Q: What does r2SCAN + spin-orbit coupling give for electrons as charge carriers in Ti(CO3)2 in #14?
A: The (S²σ/τ)_max at T = 300 K is 4.1 ×10¹⁰ W/(m K² s), the (S²σ/τ)_max at T = 600 K is 11 ×10¹⁰ W/(m K² s) and the (S²σ/τ)_max at T = 900 K is 18 ×10¹⁰ W/(m K² s).

Task: estimate the r2SCAN + spin-orbit coupling result for electrons in wurtzite GaSb in P63mc (remark: The undoped crystal's own electrons and holes change the coefficient by 10 μV/K or more up to 10¹⁸ per cm³ at 600 K and up to 10¹⁹ at 900 K, and the second set's often at heavier doping and lower temperature too. Those values hang on the gap, and on giving electrons and holes the same relaxation time. r2SCAN usually makes a gap too narrow. HSE06 gives these bands a gap of 0.50 eV).
Answer: (S²σ/τ)_max at T = 300 K 21 ×10¹⁰ W/(m K² s), (S²σ/τ)_max at T = 600 K 68 ×10¹⁰ W/(m K² s) and (S²σ/τ)_max at T = 900 K 130 ×10¹⁰ W/(m K² s)

Task: estimate the r2SCAN + spin-orbit coupling result for electrons as charge carriers in RbAlF4 in #127.
Answer: (S²σ/τ)_max at T = 300 K 3.0 ×10¹⁰ W/(m K² s), (S²σ/τ)_max at T = 600 K 8.3 ×10¹⁰ W/(m K² s) and (S²σ/τ)_max at T = 900 K 15 ×10¹⁰ W/(m K² s)

Task: estimate the r2SCAN + spin-orbit coupling result for holes in HgAs2O6 in P-31m.
Answer: (S²σ/τ)_max at T = 300 K 60 ×10¹⁰ W/(m K² s), (S²σ/τ)_max at T = 600 K 100 ×10¹⁰ W/(m K² s) and (S²σ/τ)_max at T = 900 K 120 ×10¹⁰ W/(m K² s)

Q: What does HSE06 give for holes in Sn2WO5 in P21/c?
A: The (S²σ/τ)_max at T = 300 K is 11 ×10¹⁰ W/(m K² s), the (S²σ/τ)_max at T = 600 K is 15 ×10¹⁰ W/(m K² s) and the (S²σ/τ)_max at T = 900 K is 17 ×10¹⁰ W/(m K² s).

Q: What does r2SCAN + spin-orbit coupling give for hole transport in Ag2MgO4 in #88 (remark: The undoped crystal's own electrons and holes change the coefficient by 10 μV/K or more up to 10¹⁸ per cm³ at 900 K, and the second set's often at heavier doping and lower temperature too. Those values hang on the gap, and on giving electrons and holes the same relaxation time. r2SCAN usually makes a gap too narrow; The holes are so heavy that they may hop rather than move in bands, which the calculation assumes)?
A: The (S²σ/τ)_max at T = 300 K is 18 ×10¹⁰ W/(m K² s), the (S²σ/τ)_max at T = 600 K is 23 ×10¹⁰ W/(m K² s) and the (S²σ/τ)_max at T = 900 K is 25 ×10¹⁰ W/(m K² s).

Q: What does HSE06 give for electrons as charge carriers in Ca2Bi2O5 in #2?
A: The (S²σ/τ)_max at T = 300 K is 5.4 ×10¹⁰ W/(m K² s), the (S²σ/τ)_max at T = 600 K is 5.2 ×10¹⁰ W/(m K² s) and the (S²σ/τ)_max at T = 900 K is 4.7 ×10¹⁰ W/(m K² s).

Q: What does r2SCAN + spin-orbit coupling give for hole transport in TiRuIrIn in #216 (remark: The undoped crystal's own electrons and holes change the coefficient by 10 μV/K or more up to 10²⁰ per cm³ at 300 K, up to 10²⁰ at 600 K and up to 10²⁰ at 900 K, and the second set's often at heavier doping and lower temperature too. Those values, of which some even have their sign reversed, hang on the overlap, and on giving electrons and holes the same relaxation time. HSE06 gives these bands a gap of 0.26 eV)?
A: The (S²σ/τ)_max at T = 300 K is 3.9 ×10¹⁰ W/(m K² s), the (S²σ/τ)_max at T = 600 K is 12 ×10¹⁰ W/(m K² s) and the (S²σ/τ)_max at T = 900 K is 21 ×10¹⁰ W/(m K² s).

Q: What does HSE06 + spin-orbit coupling give for electrons in beta-PbO2 in P42/mnm?
A: The (S²σ/τ)_max at T = 300 K is 1.4 ×10¹⁰ W/(m K² s), the (S²σ/τ)_max at T = 600 K is 3.1 ×10¹⁰ W/(m K² s) and the (S²σ/τ)_max at T = 900 K is 5.7 ×10¹⁰ W/(m K² s).

Task: estimate the r2SCAN + spin-orbit coupling result for electrons as charge carriers in TlC6OF5 in #2.
Answer: (S²σ/τ)_max at T = 300 K 3.5 ×10¹⁰ W/(m K² s), (S²σ/τ)_max at T = 600 K 9.5 ×10¹⁰ W/(m K² s) and (S²σ/τ)_max at T = 900 K 16 ×10¹⁰ W/(m K² s)

Task: estimate the r2SCAN + spin-orbit coupling result for electrons in BaCaZnP2 in Cmc21 (remark: The undoped crystal's own electrons and holes change the coefficient by 10 μV/K or more up to 10¹⁸ per cm³ at 900 K, and the second set's often at heavier doping and lower temperature too. Those values hang on the gap, and on giving electrons and holes the same relaxation time. r2SCAN usually makes a gap too narrow. HSE06 gives these bands a gap of 1.18 eV).
Answer: (PF/τ)_max (600 K, abs(S) ≥ 100 μV/K) 11 ×10¹⁰ W/(m K² s) and (PF/τ)_max (900 K, abs(S) ≥ 100 μV/K) 21 ×10¹⁰ W/(m K² s)

Q: What does r2SCAN + spin-orbit coupling give for hole transport in SrC2O4·H2O in #2 (remark: The holes are so heavy that they may hop rather than move in bands, which the calculation assumes)?
A: The (S²σ/τ)_max at T = 300 K is 12 ×10¹⁰ W/(m K² s), the (S²σ/τ)_max at T = 600 K is 14 ×10¹⁰ W/(m K² s) and the (S²σ/τ)_max at T = 900 K is 14 ×10¹⁰ W/(m K² s).